Computed values

When Ba2CaReO6 (space group I4/m) is calculated with SCAN+rVV10, the calculated band gap is 0.00 eV.
We ran HSE06 on Ti3MoCo4 (space group R-3m) (remark: doubtful) and found that its calculated band gap is 0.00 eV.
We ran rVV10 on Fe6Co (space group R-3m) (at 1.5 GPa) and found that its calculated band gap is 0.00 eV.
When calcium ferrite-type CaAl2O4 (space group Pnma) (+3% biaxial strain in the (001) plane) is calculated with HSE06, the calculated band gap is 6.96 eV.